Simulation summary

A Mn_Cr center (7-fold site) in monoclinic Cr5Te8 (C2/m) (on 1 of 10 sublattice sites) was studied in PET-OMat-S (machine-learned potential), where its substitution energy equals -0.08 eV.